DFT results

| compound | symmetry | case | method | DOS within ~0.4 eV of E$_F$ [states/eV per atom] |
|---|---|---|---|---|
| YGa$_6$ | P4/nbm | neutral gallium interstitial (Ga$_{\mathrm{i}}$), 28-site supercell | vdW-DF3-opt1 | 0.259 |
| MgAu$_5$Ag$_2$ | C2/m | - | HSEsol | 0.233 |
| BaRh$_3$Ge$_2$ | P6/mmm | - | optB88-vdW | 0.408 |
| Ca$_4$MgAg | P4/mmm | - | HSE06 | 0.736 |